B4C (Cm), interstitial As
functional: hybrid DFT (HSE06)
remark: a lower state may be missing; the host's gap may be too narrow; this method missed its lab check
transition level (-3/-1) above Ev: 3.42 eV
transition level (-3/-1) below Ec: 0.37 eV